Relaxed structures from a DFT study of interstitial Co at the 90° Shockley partial in Ge (Fd-3m)

They can include metastable forms and reference structures, such as a clean host or a free molecule. Learned potentials proposed many of the starting structures, and made any amorphous part.

The defect in the dipole's cell (CoGe576, charge +1, net moment 0.2 μB), relaxed in r2SCAN:
577
Lattice="19.6782 -19.7375 0.0104 21.9969 19.7375 -0.0297 0 0 16.0607" pbc="T T T"
Ge 20.503 -16.855 0.022
Ge 22.785 -16.022 0.018
Ge 15.735 -13.56 0.018
Ge 22.689 -13.564 0.011
Ge 18.053 -12.735 0.018
Ge 24.968 -12.704 0.006
Ge 11.009 -10.301 0.022
Ge 18.02 -10.267 0.012
Ge 24.933 -10.264 0
Ge 20.342 -9.45 0.007
Ge 20.372 -6.985 0.007
Ge 15.729 -6.158 0.003
Ge 22.696 -6.163 0
Ge 29.535 -6.246 -0.006
Ge 8.614 -6.146 0.012
Ge 29.539 -3.821 0.007
Ge 8.529 -3.669 0.002
Ge 15.832 -3.688 0.003
Ge 22.804 -3.7 0
Ge 31.828 -3.071 0.003
Ge 3.83 -2.879 0.026
Ge 18.204 -2.878 0
Ge 18.521 -0.424 0.008
Ge 38.276 -0.428 -0.001
Ge 1.133 0.415 0.043
Ge 20.856 0.418 -0.011
Ge 35.941 0.385 -0.005
Ge 35.52 2.837 0.015
Ge 7.674 2.917 -0.003
Ge 21.155 2.871 0
Ge 14.359 3.02 0.015
Ge 23.504 3.7 0
Ge 37.828 3.71 0.002
Ge 16.661 3.766 0.001
Ge 30.665 6.057 0.022
Ge 16.723 6.203 0.001
Ge 23.614 6.163 -0.002
Ge 33.005 6.929 0
Ge 19.028 7.008 -0.003
Ge 25.956 6.97 0.003
Ge 25.986 9.441 0
Ge 19.049 9.458 -0.001
Ge 14.458 10.244 0.007
Ge 21.353 10.283 -0.007
Ge 28.32 10.254 0.012
Ge 14.436 12.678 0.015
Ge 21.316 12.743 -0.007
Ge 28.293 12.734 -0.001
Ge 16.715 13.524 -0.013
Ge 23.622 13.564 -0.008
Ge 23.522 16.025 -0.007
Ge 18.89 16.847 -0.01
Ge 3.497 -0.414 0.089
Ge 7.952 0.448 0.076
Ge 30.645 3.54 0.063
Ge 32.096 -0.66 0.212
Ge 13.923 0.643 0.275
Ge 11.604 0.649 1.307
Ge 11.043 3.002 1.842
Ge 12.197 -6.084 1.946
Ge 12.233 -3.579 1.877
Ge 34.766 -0.522 1.947
Ge 24.343 0.402 1.935
Ge 8.715 7.062 1.937
Ge 17.046 -16.847 2.032
Ge 19.342 -16.013 2.03
Ge 19.235 -13.554 2.023
Ge 26.122 -13.528 1.999
Ge 14.51 -12.792 2.027
Ge 21.537 -12.732 2.017
Ge 14.503 -10.296 2.014
Ge 21.5 -10.273 2.012
Ge 28.368 -10.254 1.978
Ge 16.841 -9.461 2.021
Ge 30.684 -9.508 1.998
Ge 9.84 -9.44 2.029
Ge 23.803 -9.441 2.01
Ge 30.638 -7.089 2.001
Ge 16.873 -6.981 2.022
Ge 23.828 -6.988 2.008
Ge 9.844 -6.929 2.015
Ge 19.217 -6.168 2.015
Ge 26.137 -6.173 1.997
Ge 32.995 -3.971 1.997
Ge 5.035 -3.69 2.038
Ge 19.326 -3.7 2.019
Ge 26.23 -3.721 1.999
Ge 21.675 -2.875 2.005
Ge 28.539 -2.918 2.028
Ge 35.244 -2.935 2.002
Ge 7.357 -2.828 2.046
Ge 14.676 -2.816 1.987
Co 32.805 -1.696 2.042
Ge 28.886 -0.47 1.992
Ge 21.968 -0.419 1.988
Ge 17.489 0.424 2.037
Ge 39.368 0.424 2.004
Ge 4.265 2.886 2.019
Ge 17.72 2.882 2.012
Ge 24.665 2.857 1.992
Ge 34.192 3.527 2.021
Ge 27.064 3.634 1.99
Ge 20.041 3.706 2.008
Ge 6.51 3.767 1.982
Ge 13.273 3.898 1.996
Ge 34.169 6.05 2.007
Ge 27.135 6.118 1.996
Ge 20.148 6.165 2.004
Ge 13.299 6.304 2.006
Ge 29.499 6.907 2.036
Ge 15.609 7.036 2.008
Ge 22.468 6.994 2.003
Ge 29.513 9.416 2.015
Ge 15.612 9.465 2.016
Ge 22.502 9.458 2.003
Ge 17.904 10.285 2.004
Ge 24.824 10.278 2.003
Ge 17.864 12.731 2.004
Ge 24.797 12.746 2.003
Ge 20.153 13.561 2
Ge 27.118 13.577 2.005
Ge 20.045 16.014 1.996
Ge 22.329 16.85 1.997
Ge 22.016 19.314 2.009
Ge 32.952 -6.377 2.083
Ge 15.176 -0.384 2.084
Ge 4.672 0.434 2.095
Ge 31.775 2.64 2.106
Ge 7.085 -0.357 2.201
Ge 31.248 0.179 2.518
Ge 11.741 -0.357 3.609
Ge 11.129 -2.766 3.912
Ge 27.671 0.364 3.936
Ge 35.889 0.392 3.939
Ge 9.889 3.853 3.863
Ge 9.872 6.276 3.921
Ge 20.514 -16.847 4.038
Ge 22.795 -16.008 4.036
Ge 15.739 -13.568 4.03
Ge 22.693 -13.554 4.025
Ge 18.056 -12.74 4.029
Ge 24.982 -12.722 4.017
Ge 11.007 -10.307 4.031
Ge 18.024 -10.274 4.024
Ge 24.944 -10.275 4.013
Ge 20.344 -9.456 4.019
Ge 27.239 -9.451 3.994
Ge 13.334 -9.43 4.012
Ge 20.374 -6.993 4.018
Ge 27.243 -7.018 4.004
Ge 13.349 -6.925 3.988
Ge 29.553 -6.262 4.012
Ge 22.692 -6.165 4.013
Ge 8.683 -6.058 4.033
Ge 15.711 -6.131 4.027
Ge 29.632 -3.847 3.995
Ge 36.307 -3.763 4.042
Ge 22.798 -3.707 4.01
Ge 15.786 -3.648 4.034
Ge 8.67 -3.536 4.026
Ge 3.802 -2.887 4.035
Ge 18.18 -2.863 4.027
Ge 25.119 -2.887 4.001
Ge 3.476 -0.422 4.043
Ge 25.353 -0.43 3.98
Ge 38.252 -0.425 3.998
Ge 1.149 0.425 4.023
Ge 20.868 0.416 4.028
Ge 28.176 2.793 4.034
Ge 35.518 2.846 4.011
Ge 14.295 2.909 3.98
Ge 21.167 2.872 4.01
Ge 7.623 3.016 4.016
Ge 16.607 3.712 4.014
Ge 23.516 3.697 3.997
Ge 37.83 3.705 4.005
Ge 16.701 6.167 4.014
Ge 23.625 6.166 4.003
Ge 33.001 6.92 4.017
Ge 19.01 6.985 4.009
Ge 25.971 6.976 3.998
Ge 12.161 7.069 4.012
Ge 19.039 9.439 4.007
Ge 12.151 9.488 4.018
Ge 26.005 9.457 4.003
Ge 14.465 10.241 4.032
Ge 21.342 10.271 4.01
Ge 28.344 10.288 4.011
Ge 21.306 12.731 4.009
Ge 28.34 12.787 4.006
Ge 16.724 13.533 4.022
Ge 23.61 13.554 4.007
Ge 23.503 16.013 4.003
Ge 18.89 16.85 4.002
Ge 31.832 -2.811 4.101
Ge 18.498 -0.409 4.083
Ge 14.034 0.446 4.064
Ge 30.634 3.522 4.114
Ge 30.657 6.043 4.066
Ge 14.456 12.668 4.081
Ge 8.05 0.628 4.303
Ge 31.14 -0.577 4.914
Ge 10.36 0.638 5.344
Ge 28.828 -0.622 5.831
Ge 10.924 2.98 5.871
Ge 17.03 -16.857 6.048
Ge 19.331 -16.022 6.047
Ge 19.228 -13.561 6.04
Ge 26.124 -13.508 6.039
Ge 14.558 -12.733 6.035
Ge 21.532 -12.739 6.035
Ge 14.528 -10.256 6.019
Ge 21.492 -10.281 6.03
Ge 28.385 -10.253 5.996
Ge 23.795 -9.456 6.02
Ge 30.685 -9.454 6.03
Ge 9.838 -9.446 6.039
Ge 16.86 -9.443 6.028
Ge 16.888 -6.974 6.024
Ge 23.812 -7.008 6.021
Ge 30.68 -7.031 6.032
Ge 9.843 -6.94 6.037
Ge 19.228 -6.165 6.023
Ge 26.117 -6.203 6.011
Ge 12.19 -6.092 6.012
Ge 26.188 -3.769 6.007
Ge 5.017 -3.712 6.031
Ge 19.338 -3.703 6.022
Ge 12.219 -3.588 5.986
Ge 28.493 -3.021 5.986
Ge 21.683 -2.873 6.017
Ge 35.174 -2.908 6.036
Ge 7.319 -2.823 6.023
Ge 21.976 -0.42 6.028
Ge 34.918 -0.44 5.991
Ge 24.307 0.423 6.004
Ge 39.401 0.42 5.995
Ge 4.272 2.901 6.033
Ge 17.707 2.874 6.024
Ge 24.636 2.875 6.016
Ge 13.234 3.741 5.997
Ge 20.038 3.698 6.015
Ge 27.01 3.682 6.01
Ge 34.327 3.684 6.04
Ge 6.524 3.793 6.045
Ge 13.269 6.187 6.003
Ge 20.146 6.162 6.016
Ge 27.114 6.151 6.017
Ge 34.236 6.155 6.024
Ge 29.472 6.945 6.037
Ge 8.734 7.05 5.954
Ge 15.576 6.988 6.022
Ge 22.471 6.983 6.012
Ge 15.597 9.43 6.035
Ge 22.502 9.447 6.014
Ge 29.502 9.439 6.023
Ge 17.898 10.249 6.016
Ge 24.824 10.263 6.013
Ge 17.871 12.693 6.016
Ge 24.791 12.732 6.011
Ge 20.152 13.556 6.016
Ge 27.11 13.559 6.012
Ge 20.053 16.015 6.009
Ge 22.34 16.851 6.013
Ge 22.07 19.323 6.014
Ge 32.968 -6.225 6.064
Ge 32.942 -3.793 6.051
Ge 14.631 -2.815 6.067
Ge 6.805 -0.385 6.132
Ge 4.503 0.432 6.075
Ge 17.319 0.429 6.093
Ge 32.003 2.82 6.141
Ge 14.894 -0.347 6.202
Ge 32.655 0.429 6.491
Ge 10.227 -0.39 7.623
Ge 10.852 -2.803 7.919
Ge 27.858 0.365 7.887
Ge 9.891 3.841 7.911
Ge 15.737 -13.56 8.049
Ge 22.698 -13.555 8.043
Ge 18.055 -12.734 8.048
Ge 24.977 -12.691 8.037
Ge 18.021 -10.266 8.042
Ge 24.948 -10.247 8.031
Ge 13.343 -9.452 8.028
Ge 20.342 -9.448 8.037
Ge 27.249 -9.43 8.004
Ge 13.375 -6.964 8.003
Ge 20.37 -6.984 8.036
Ge 27.268 -6.989 8.017
Ge 15.728 -6.157 8.033
Ge 22.694 -6.162 8.029
Ge 29.576 -6.184 8.035
Ge 8.613 -6.145 8.041
Ge 36.329 -3.79 8.009
Ge 8.528 -3.668 8.031
Ge 15.831 -3.687 8.033
Ge 22.802 -3.7 8.028
Ge 29.613 -3.737 8.038
Ge 18.202 -2.877 8.03
Ge 25.133 -2.877 8.013
Ge 18.52 -0.424 8.038
Ge 25.466 -0.426 7.97
Ge 38.349 -0.431 8.014
Ge 20.853 0.419 8.018
Ge 36.042 0.381 7.975
Ge 28.194 2.823 7.99
Ge 35.53 2.823 8.048
Ge 7.674 2.918 8.028
Ge 21.153 2.873 8.028
Ge 14.361 3.018 8.044
Ge 23.5 3.701 8.025
Ge 37.832 3.711 8.036
Ge 16.663 3.763 8.03
Ge 30.647 6.094 8.041
Ge 16.725 6.201 8.03
Ge 23.612 6.164 8.027
Ge 9.866 6.264 7.963
Ge 32.997 6.94 8.025
Ge 12.165 7.038 8.003
Ge 19.03 7.006 8.026
Ge 25.955 6.971 8.028
Ge 25.985 9.442 8.027
Ge 12.159 9.46 8.007
Ge 19.051 9.456 8.028
Ge 14.457 10.265 8.034
Ge 21.355 10.28 8.023
Ge 28.319 10.255 8.033
Ge 21.318 12.739 8.023
Ge 28.291 12.735 8.025
Ge 16.721 13.512 8.012
Ge 23.624 13.561 8.022
Ge 23.523 16.023 8.021
Ge 18.902 16.838 8.019
Ge 20.513 -16.852 8.055
Ge 22.793 -16.015 8.05
Ge 11.007 -10.293 8.051
Ge 31.926 -2.968 8.123
Ge 3.831 -2.88 8.056
Ge 3.511 -0.414 8.126
Ge 1.155 0.419 8.086
Ge 7.949 0.448 8.107
Ge 30.613 3.594 8.061
Ge 14.429 12.703 8.056
Ge 13.926 0.641 8.305
Ge 32.5 -0.638 8.725
Ge 11.605 0.648 9.335
Ge 34.795 -0.629 9.803
Ge 12.233 -3.576 9.908
Ge 11.044 3.001 9.871
Ge 26.125 -13.527 10.029
Ge 21.538 -12.731 10.047
Ge 14.5 -10.295 10.044
Ge 21.501 -10.272 10.041
Ge 28.375 -10.25 10.006
Ge 30.689 -9.497 10.022
Ge 23.803 -9.439 10.039
Ge 30.679 -7.079 10.022
Ge 23.829 -6.986 10.036
Ge 9.844 -6.924 10.046
Ge 19.215 -6.169 10.045
Ge 26.138 -6.169 10.024
Ge 12.197 -6.081 9.976
Ge 19.323 -3.7 10.048
Ge 26.226 -3.715 10.024
Ge 35.224 -3.021 10.035
Ge 21.671 -2.874 10.034
Ge 14.677 -2.815 10.019
Ge 28.766 -0.45 9.98
Ge 21.951 -0.417 10.028
Ge 24.313 0.411 9.983
Ge 39.381 0.424 10.038
Ge 17.721 2.882 10.043
Ge 24.652 2.863 10.025
Ge 34.172 3.533 10.036
Ge 20.043 3.706 10.04
Ge 27.045 3.652 10.023
Ge 6.512 3.768 10.013
Ge 13.274 3.897 10.024
Ge 27.127 6.133 10.03
Ge 34.159 6.056 10.028
Ge 20.15 6.165 10.036
Ge 13.301 6.302 10.034
Ge 15.61 7.035 10.034
Ge 22.47 6.993 10.035
Ge 8.717 7.066 9.965
Ge 29.507 9.433 10.043
Ge 15.612 9.464 10.036
Ge 22.503 9.456 10.035
Ge 17.906 10.281 10.034
Ge 24.825 10.276 10.034
Ge 17.866 12.726 10.033
Ge 24.797 12.744 10.035
Ge 20.155 13.555 10.031
Ge 27.119 13.574 10.036
Ge 20.055 16.007 10.025
Ge 22.335 16.847 10.028
Ge 22.026 19.311 10.045
Ge 17.051 -16.85 10.062
Ge 19.346 -16.013 10.062
Ge 19.236 -13.554 10.053
Ge 14.505 -12.793 10.053
Ge 16.839 -9.462 10.051
Ge 9.838 -9.433 10.058
Ge 16.871 -6.981 10.053
Ge 32.968 -6.287 10.105
Ge 32.959 -3.866 10.124
Ge 5.034 -3.693 10.069
Ge 28.538 -2.914 10.053
Ge 7.356 -2.829 10.078
Ge 15.178 -0.384 10.117
Ge 4.675 0.434 10.134
Ge 17.492 0.424 10.07
Ge 31.704 2.771 10.129
Ge 4.268 2.886 10.051
Ge 29.487 6.933 10.061
Ge 7.087 -0.358 10.235
Ge 31.056 0.367 10.375
Ge 11.741 -0.357 11.639
Ge 11.129 -2.765 11.943
Ge 35.786 0.359 11.89
Ge 9.89 3.851 11.892
Ge 9.873 6.273 11.948
Ge 24.977 -12.731 12.046
Ge 24.935 -10.286 12.042
Ge 20.34 -9.46 12.048
Ge 27.228 -9.469 12.021
Ge 13.335 -9.426 12.042
Ge 20.371 -6.996 12.047
Ge 27.226 -7.042 12.029
Ge 13.35 -6.922 12.018
Ge 29.536 -6.312 12.023
Ge 22.69 -6.167 12.041
Ge 29.562 -3.907 12.033
Ge 22.793 -3.708 12.037
Ge 25.112 -2.885 12.027
Ge 25.346 -0.427 12.018
Ge 38.192 -0.436 11.987
Ge 27.664 0.376 11.982
Ge 35.491 2.831 12.018
Ge 14.295 2.91 12.01
Ge 21.166 2.873 12.046
Ge 7.624 3.014 12.047
Ge 16.607 3.713 12.044
Ge 23.516 3.699 12.038
Ge 37.814 3.689 12.027
Ge 16.7 6.168 12.042
Ge 23.625 6.167 12.039
Ge 32.999 6.931 12.044
Ge 19.01 6.986 12.041
Ge 25.97 6.979 12.038
Ge 12.161 7.066 12.038
Ge 19.038 9.44 12.04
Ge 12.152 9.484 12.04
Ge 26.005 9.459 12.039
Ge 21.342 10.271 12.042
Ge 28.344 10.289 12.049
Ge 21.306 12.73 12.042
Ge 28.34 12.787 12.041
Ge 23.61 13.552 12.04
Ge 23.504 16.012 12.036
Ge 18.903 16.847 12.032
Ge 20.513 -16.851 12.07
Ge 22.793 -16.012 12.067
Ge 15.728 -13.579 12.056
Ge 22.689 -13.56 12.055
Ge 18.048 -12.748 12.057
Ge 11.007 -10.299 12.06
Ge 18.019 -10.281 12.053
Ge 8.683 -6.058 12.066
Ge 15.712 -6.129 12.058
Ge 36.335 -3.773 12.066
Ge 15.787 -3.647 12.065
Ge 8.67 -3.536 12.058
Ge 31.795 -3.011 12.132
Ge 3.802 -2.889 12.068
Ge 18.181 -2.862 12.059
Ge 3.471 -0.425 12.08
Ge 18.498 -0.408 12.121
Ge 1.14 0.421 12.065
Ge 14.034 0.447 12.094
Ge 20.868 0.417 12.073
Ge 28.157 2.813 12.065
Ge 30.592 3.601 12.15
Ge 30.641 6.098 12.1
Ge 14.467 10.233 12.053
Ge 14.451 12.653 12.075
Ge 16.718 13.521 12.052
Ge 8.053 0.626 12.336
Ge 31.204 -0.663 12.626
Ge 10.361 0.639 13.376
Ge 28.931 -0.655 13.783
Ge 10.924 2.981 13.902
Ge 14.528 -10.257 14.047
Ge 28.378 -10.265 14.023
Ge 23.79 -9.462 14.049
Ge 23.807 -7.012 14.049
Ge 26.111 -6.209 14.036
Ge 12.191 -6.092 14.043
Ge 26.169 -3.77 14.035
Ge 12.22 -3.588 14.017
Ge 28.473 -3.036 14.016
Ge 35.161 -2.925 14.046
Ge 34.913 -0.456 14.016
Ge 39.322 0.408 14.016
Ge 13.234 3.743 14.027
Ge 20.037 3.699 14.05
Ge 13.267 6.188 14.033
Ge 20.145 6.162 14.049
Ge 34.235 6.157 14.048
Ge 8.731 7.041 13.983
Ge 22.47 6.984 14.047
Ge 22.501 9.448 14.047
Ge 17.896 10.251 14.049
Ge 24.824 10.264 14.047
Ge 17.865 12.697 14.049
Ge 24.791 12.733 14.044
Ge 20.147 13.559 14.047
Ge 27.11 13.558 14.046
Ge 20.055 16.019 14.046
Ge 22.34 16.852 14.047
Ge 22.02 19.318 14.039
Ge 17.015 -16.862 14.073
Ge 19.32 -16.03 14.073
Ge 19.22 -13.568 14.069
Ge 26.12 -13.514 14.068
Ge 14.558 -12.734 14.063
Ge 21.525 -12.745 14.064
Ge 21.487 -10.286 14.059
Ge 30.68 -9.473 14.054
Ge 9.839 -9.447 14.073
Ge 16.86 -9.444 14.058
Ge 30.667 -7.054 14.053
Ge 16.889 -6.974 14.054
Ge 9.844 -6.941 14.069
Ge 32.97 -6.289 14.077
Ge 19.23 -6.166 14.054
Ge 32.955 -3.872 14.075
Ge 5.017 -3.712 14.064
Ge 19.34 -3.703 14.053
Ge 21.687 -2.873 14.05
Ge 7.319 -2.824 14.054
Ge 14.631 -2.814 14.098
Ge 21.992 -0.421 14.069
Ge 4.503 0.43 14.106
Ge 17.316 0.431 14.127
Ge 24.332 0.418 14.056
Ge 4.271 2.898 14.063
Ge 17.705 2.876 14.056
Ge 24.642 2.872 14.055
Ge 31.981 2.867 14.126
Ge 27.016 3.679 14.06
Ge 34.324 3.686 14.058
Ge 6.522 3.789 14.075
Ge 27.117 6.15 14.056
Ge 29.473 6.948 14.092
Ge 15.575 6.986 14.052
Ge 15.597 9.427 14.06
Ge 29.502 9.441 14.066
Ge 6.805 -0.386 14.164
Ge 14.891 -0.346 14.234
Ge 32.63 0.469 14.198
Ge 10.229 -0.391 15.654
Ge 10.852 -2.804 15.949
Ge 27.989 0.323 15.912
Ge 9.891 3.84 15.942
Ge 27.232 -9.457 16.031
Ge 13.376 -6.966 16.034
Ge 27.234 -7.025 16.046
Ge 36.31 -3.773 16.034
Ge 25.137 -2.88 16.049
Ge 25.544 -0.438 15.998
Ge 28.225 2.794 16.021
Ge 9.863 6.262 15.994
Ge 12.163 7.035 16.035
Ge 12.154 9.457 16.038
Ge 13.345 -9.455 16.059
